Simulation summary

MgIn2S4(100) (Fd-3m) covered by ScPt3(100) (Pm-3m) / r²SCAN+rVV10 / shortest nearest-neighbor distance across the interface: 2.40 Å / interface dipole barrier: -1.39 eV